Q: What does GGA-PBEsol give for ScInGaAl3P6 in P3?
A: The formation energy per atom is -0.5 eV per atom.

Q: What does PBEsol+D3(BJ) give for MgCaO2 in Pmmn (remark: doubtful: it includes the strain energy of another functional's geometry)?
A: The formation energy per atom is -3.0 eV per atom.